First-principles data

formula & system & method & remark & result \\
\hline
SiO2(101) (α-cristobalite, 4.9 single silanols/nm²) & band of the Si-O stretch of OH bonded to Si (mixed with the bend of OH bonded to Si; motion of the slab's own bonds; 5 modes per cell) at the reacting site before the step O-SiMe3* + SiCl4 → O-SiCl3* + SiMe3Cl (earlier: SiMe3(NMe2) binds at O-H and loses NMe2 as HNMe2), cell covering 1.6 square nanometres & HSE06-D3(BJ) & not checked against measurements & per-cell infrared absorption intensity for light polarized normal to the surface 450 km/mol \\
amorphous Ga-Zn-O with Ga:Zn = 1:1 & O atom (neighbours Ga at 1.81 Å (which has 4 O), Zn at 1.89 Å (4 O), Ga at 1.90 Å (3 O); 2.96 Å from the defect) at an O vacancy (charge 0; the missing O was bonded to 1 Ga and 2 Zn; nearest metals Ga at 1.5 Å, Zn at 1.8 Å, Zn at 2.1 Å, Ga at 2.8 Å and Ga at 3.3 Å) & r2SCAN with a full core hole & such values missed their lab check; a learned potential made the glass & O K-edge absorption onset shift relative to the same atom without the defect -0.71 eV; O K-edge XAS spectral centroid relative to that of the same atom in the absence of the defect -0.01 eV \\